antiperovskite CSc3Sn by GGA-PBEsol => formation energy -0.86 eV/atom
AsIn2P [R3m, no. 160], +2.4% biaxial strain in the (11-20) plane, other dimensions held by GGA-PBE (remark: doubtful) => energy relative to the unstrained cell 11.96 meV/atom
SnGe3Se4 [C2/m], -0.5% biaxial strain in the (001) plane by GGA-PBEsol => energy relative to the unstrained cell 0.522 meV/atom, mean in-plane stress, positive in tension -0.664 GPa
potassium niobate [P4mm, no. 99] by HSE06@PBE => calculated smallest direct gap 4.318 eV
AlAsGaSb [Pmm2, no. 25] by GGA-PBEsol => lowest optical phonon at the zone centre (negative if imaginary) 62.52 cm⁻¹
CdIn2Se2Te2 [C2, no. 5], +3% uniaxial strain along [100] by GGA-PBE => longest distance from Te to its first shell of neighbours 2.859 Å, mean transverse strain -0.753 %
CuAlSiSe4 [I-4], -1.5% biaxial strain in the (001) plane by GGA-PBE => strain normal to the (001) plane 1.342 %
MgMnBr4, sheet by LDA => magnetic moment 0.83 μB/atom
B2 CdSr by GGA-PBE => density of states within about 0.2 eV of the Fermi level 0.750 states/eV per atom, mean Fermi velocity 5.530 10⁵ m/s, Drude plasma energy (mean over directions) 4.777 eV, resistivity times mean free path, ρλ (mean over directions) 14.88 10⁻¹⁶ Ω m²
CaF4Pb [R-3m, no. 166], -1% biaxial strain in the (0001) plane by GGA-PBEsol => lattice constant a 3.971 Å, lattice constant c 19.85 Å, density 5.943 g/cm³, mean distance to the nearest neighbour 2.385 Å, shortest distance from Ca to its first shell of neighbours 2.335 Å, longest distance from Ca to its first shell of neighbours 2.406 Å
Ge4SSe2Te [Pm], +4.5% uniaxial strain along [010], other dimensions held by GLLB-SC => electron effective mass 0.25 m_e
AgPt2Zn [P4/mmm, no. 123], -2% biaxial strain in the (001) plane by GGA-PBE (remark: without LO-TO splitting) => highest zone-center phonon 211 cm-1
Al4TaTi [Imma, no. 74] by MACE-MPA-0 (machine-learned potential) (remark: without LO-TO splitting) => highest zone-center phonon 341 cm-1
Al3Ni2Pt [Fmm2, no. 42], -1.2% uniaxial strain along [100] by r²SCAN => density of states within about 0.2 eV of the Fermi level 0.383 states/eV per atom, energy relative to the unstrained cell 1.462 meV/atom, uniaxial stress, positive in tension -2.828 GPa
Mg3O5Zn2 [R-3m, no. 166], +1.5% uniaxial strain along [0001] by GGA-PBEsol => volume 9.6 Å³/atom
Ag2NbO6Ta [R3, no. 146], +3% biaxial strain in the (0001) plane by GGA-PBEsol (remark: doubtful) => electron effective mass 0.84 m_e